{"formula": "triclinic silver(II) sulphate (AgSO4)", "sg": "P-1, No. 2", "case": "phosphorus substituting for sulfur (P_S), 1 in 6", "xc": "r2SCAN meta-GGA", "substitution energy E_sub [eV]": -2.00}
{"formula": "tetragonal Ge2Ta2Ti", "sg": "P4/mbm, No. 127", "xc": "HSE06 hybrid DFT", "remark": "doubtful: it includes the strain energy of another functional's geometry", "ΔHf [eV/atom]": -0.54}
{"formula": "beta-moly disilicide", "sg": "P6_222, No. 180", "case": "tin substituting for silicon (Sn_Si), 1 in 18", "xc": "HSE06 hybrid DFT", "calculated widest band gap in the vicinity of the Fermi level [eV]": 0.463, "calculated energy of the lowest unoccupied state relative to the highest occupied state [eV]": 0.463}
{"formula": "orthorhombic MoSi4Ti3", "sg": "Cmc2_1, No. 36", "case": "(010) surface, 9.9 Å film", "xc": "HSE06 hybrid DFT", "DOS within ~0.2 eV of EF [states/eV per atom]": 0.489}
{"formula": "trigonal O6RuSb2Sr3", "sg": "P-3m1, No. 164", "xc": "r2SCAN meta-GGA", "DOS within ~0.4 eV of EF [states/eV per atom]": 0.307}
{"formula": "hexagonal AsAuN2V4", "sg": "P-6m2, No. 187", "xc": "r²SCAN+SOC", "remark": "doubtful: it includes the strain energy of another functional's geometry", "ΔHf [eV/atom]": -0.78}
{"formula": "rhombohedral Ca5S8Y3", "sg": "R-3m, No. 166", "case": "neutral interstitial nitrogen (N_i), 32-atom cell", "xc": "r²SCAN+SOC", "DOS within ~0.4 eV of EF [states/eV per atom]": 0.182}
{"formula": "monoclinic Al2NP", "sg": "Cm, No. 8", "case": "(010) surface, 5.2 Å film", "xc": "DFT-LDA", "remark": "doubtful: it includes the strain energy of another functional's geometry", "specific surface energy [J m⁻²]": 1.32}